Task: estimate the HSE06 on r2SCAN geometries result for a Zn atom (bonded to 4 O at 1.94 to 2.03 Å) in a-InGaZnO (In:Ga:Zn = 1:3:6) (defect-free, quenched sample 5) (remark: such values missed their lab check; a learned potential made the glass).
Answer: quadrupole coupling C_Q of ⁶⁷Zn -22.1 MHz

Q: What does HSE06 on r2SCAN geometries give for a Zn atom (bonded to 4 O; 3.37 Å from the defect) at interstitial H (charge -1; as H on metal; nearest metals Zn at 1.7 Å, In at 1.8 Å, Zn at 2.7 Å, Zn at 2.8 Å and Zn at 3.0 Å) in a-InGaZnO (In:Ga:Zn = 2:1:3) (remark: such values missed their lab check; a learned potential made the glass; usually not the lowest form at this charge; includes a lasting rearrangement of the glass; the sign means little, as η is near 1)?
A: The quadrupole coupling C_Q of ⁶⁷Zn is -25.3 MHz.

Q: What does r2SCAN meta-GGA give for a Zn atom (bonded to 4 O and 1 H; to 4 O without the defect; 1.87 Å from the defect) at an O vacancy holding one H (charge +1; as H on metal; the missing O was bonded to 3 In and 2 Zn; nearest metals Zn at 1.9 Å, In at 2.1 Å, In at 2.5 Å, In at 2.7 Å and Zn at 2.7 Å) in amorphous InZnO_x (In/Zn = 1/2) (remark: such values missed their lab check; a learned potential made the glass)?
A: The quadrupole coupling C_Q of ⁶⁷Zn is -28.5 MHz and the field-gradient asymmetry η is 0.28.

Task: estimate the HSE06 on r2SCAN geometries result for a Zn atom (bonded to 5 O; 4.00 Å from the defect) at an O vacancy (charge +2; the missing O was bonded to 1 Ga and 2 Zn; nearest metals Ga at 2.4 Å, Zn at 2.7 Å, Zn at 2.7 Å, Zn at 2.7 Å and Zn at 2.8 Å) in amorphous GaZnO_x (Ga/Zn = 1/5) (remark: such values missed their lab check; a learned potential made the glass).
Answer: quadrupole coupling C_Q of ⁶⁷Zn -21.4 MHz

Task: estimate the HSE06 on r2SCAN geometries result for a Zn atom (bonded to 4 O; 2.31 Å from the defect) at interstitial H (charge +1; as a hydroxyl; nearest metals Zn at 2.3 Å, Zn at 2.3 Å, Zn at 2.6 Å, Zn at 2.6 Å and Zn at 2.7 Å) in amorphous InZnO_x (In/Zn = 1/5) (remark: such values missed their lab check; a learned potential made the glass; the sign means little, as η is near 1).
Answer: quadrupole coupling C_Q of ⁶⁷Zn 13.6 MHz

Task: estimate the HSE06 on r2SCAN geometries result for a Zn atom (bonded to 4 O; 2.82 Å from the defect) at interstitial H (charge -1; as a hydroxyl; nearest metals In at 2.5 Å, In at 2.5 Å, In at 2.7 Å, Zn at 2.8 Å and In at 2.9 Å) in amorphous InZnO_x (In/Zn = 1/1) (remark: such values missed their lab check; a learned potential made the glass; it may ionize in a larger cell; metals trap two of the electrons, and in HSE06 such forms are almost never as stable as charge +1; the sign means little, as η is near 1).
Answer: quadrupole coupling C_Q of ⁶⁷Zn 18.6 MHz

Q: What does r2SCAN meta-GGA give for a Zn atom (bonded to 4 O at 1.98 to 2.02 Å) in amorphous GaZnO_x (Ga/Zn = 2/1) (defect-free, quenched sample 7) (remark: such values missed their lab check; a learned potential made the glass)?
A: The quadrupole coupling C_Q of ⁶⁷Zn is 11.5 MHz and the field-gradient asymmetry η is 0.48.

Q: What does r2SCAN meta-GGA give for a Zn atom (bonded to 3 O; to 4 O without the defect; 3.34 Å from the defect) at an O vacancy holding two H (charge +2; as one H on metal and a hydroxyl; the missing O was bonded to 2 Ga and 1 Zn; nearest metals Ga at 1.9 Å, Ga at 1.9 Å, Ga at 2.9 Å, Zn at 3.0 Å and Zn at 3.3 Å) in amorphous GaZnO_x (Ga/Zn = 1/2) (remark: such values missed their lab check; a learned potential made the glass)?
A: The quadrupole coupling C_Q of ⁶⁷Zn is 51.7 MHz and the field-gradient asymmetry η is 0.07.

Q: What does r2SCAN meta-GGA give for a Zn atom (bonded to 4 O; 3.64 Å from the defect) at an O vacancy (charge 0; the missing O was bonded to 1 In, 1 Ga and 2 Zn; nearest metals Ga at 1.4 Å, Zn at 1.6 Å, Zn at 1.7 Å, In at 2.7 Å and Zn at 3.3 Å) in a-InGaZnO (In:Ga:Zn = 5:1:6) (remark: such values missed their lab check; a learned potential made the glass)?
A: The quadrupole coupling C_Q of ⁶⁷Zn is 27.4 MHz and the field-gradient asymmetry η is 0.54.

Task: estimate the LAK on r2SCAN geometries result for a Zn atom (bonded to 4 O; 3.90 Å from the defect) at an O vacancy holding one H (charge -1; as H on metal; the missing O was bonded to 1 In, 1 Ga and 1 Zn; nearest metals Zn at 1.9 Å, Ga at 1.9 Å, In at 2.2 Å, Ga at 3.2 Å and In at 3.7 Å) in a-InGaZnO (In:Ga:Zn = 3:2:1) (remark: such values missed their lab check; a learned potential made the glass; metals trap two of the electrons, and in HSE06 such forms are almost never as stable as charge +1).
Answer: quadrupole coupling C_Q of ⁶⁷Zn 20.2 MHz

Task: estimate the r2SCAN meta-GGA result for a Zn atom (bonded to 3 O and 1 H; to 4 O without the defect; 1.95 Å from the defect) at an O vacancy holding two H (charge 0; as two H on metals; the missing O was bonded to 2 In, 1 Ga and 1 Zn; nearest metals In at 2.0 Å, Ga at 2.3 Å, Zn at 2.6 Å, In at 2.6 Å and Zn at 3.5 Å) in low-density a-InGaZnO<sub>4</sub> (ρ = 4.75 g/cm³) (remark: such values missed their lab check; a learned potential made the glass; includes a lasting rearrangement of the glass).
Answer: quadrupole coupling C_Q of ⁶⁷Zn 34.2 MHz and field-gradient asymmetry η 0.64

Task: estimate the HSE06 on r2SCAN geometries result for a Zn atom (bonded to 4 O at 1.91 to 2.08 Å) in amorphous GaZnO_x (Ga/Zn = 1/1) (defect-free, quenched sample 4) (remark: such values missed their lab check; a learned potential made the glass).
Answer: quadrupole coupling C_Q of ⁶⁷Zn 23.0 MHz